r2SCAN+rVV10 predicts that CuC4N2H4Cl2 (space group C2/m) (remark: the magnetic order is undecided) has a maximum local moment m_max of 0.61 μ_B, a net magnetization of 0.08 T and an energy of the lowest non-ferromagnetic order relative to the ferromagnetic state of -6 meV per magnetic atom.
r2SCAN+U gives O12 Ti6 V1 (space group P1) a maximum local moment m_max of 1.49 μ_B, a net magnetization of 0.30 T and an energy of the lowest non-ferromagnetic order relative to the ferromagnetic state of 5 meV per magnetic atom.
r2SCAN predicts that Ga2 Mn1 (space group P4/mmm) has a maximum local moment m_max of 2.53 μ_B, a net magnetization of 0.00 T, an absolute spin polarisation at the Fermi level of 0.00 % and an energy of the lowest non-ferromagnetic order relative to the ferromagnetic state of -30 meV per magnetic atom.
r2SCAN predicts that BiTiRuO6 (space group P312) has a maximum local moment m_max of 1.54 μ_B, a net magnetization of 0.00 T and an energy of the lowest non-ferromagnetic order relative to the ferromagnetic state of -36 meV per magnetic atom.
r2SCAN+U predicts that MnReF6 (space group R-3) has a maximum local moment m_max of 4.26 μ_B and a net magnetization of 0.21 T.
r2SCAN+U gives Br4 Fe1 Mg1 (space group P-1) a maximum local moment m_max of 3.65 μ_B, a net magnetization of 0.00 T and an energy of the lowest non-ferromagnetic order relative to the ferromagnetic state of -1 meV per magnetic atom.
r2SCAN gives GdFe4B (space group P6/mmm) a maximum local moment m_max of 7.35 μ_B, a net magnetization of 0.20 T, an absolute spin polarisation at the Fermi level of 19 % and an energy of the lowest non-ferromagnetic order relative to the ferromagnetic state of -89 meV per magnetic atom.
r2SCAN+U+rVV10 gives Cu1 Ga2 O12 Se4 (space group P21/c) (remark: the magnetic order is undecided) a maximum local moment m_max of 0.73 μ_B, a net magnetization of 0.00 T and an energy of the lowest non-ferromagnetic order relative to the ferromagnetic state of 0.0 meV per magnetic atom.